Calculated properties

LaYAgAu in F-43m, No. 216
functional: r2SCAN
calculated band gap with spin-orbit coupling: 0.00 eV

Sr3PtAu2 in Cmmm
functional: r2SCAN
calculated band gap with spin-orbit coupling: 0.00 eV

Cu10ZnFe4Sn5S20 in I-42m, No. 121
functional: r2SCAN
calculated band gap with spin-orbit coupling: 0.46 eV

Ca4PuH10 in R-3m, No. 166
functional: r2SCAN
calculated band gap with spin-orbit coupling: 0.00 eV